V_O near the orthorhombic Hf0.5Zr0.5O2(100)/amorphous SiO2 interface (5.7 Å into the amorphous SiO2 from interface 1, at a site bonded to 2 Si) was studied in HSE06 (remark: one site in one model; shallow levels aren't counted; includes a wider rearrangement of the stack), where its stable charge state with the Fermi level at the VBM of orthorhombic Hf0.5Zr0.5O2 equals 2 e and its thermodynamically stable charge state at E_F = E_CBM of orthorhombic Hf0.5Zr0.5O2 equals 0.00 e.